Calculated properties

Calculations on cubic SnCoZr in #216 with r²SCAN yield a unscreened plasma energy of free electrons of 2.87 eV, a lowest plasmon of 15.32 eV, a sunlight absorbed by an opaque piece of 56 %, a daylight through a 10 nm film of 25 % and a mean interband ε2 from 800 to 2500 nm of 11.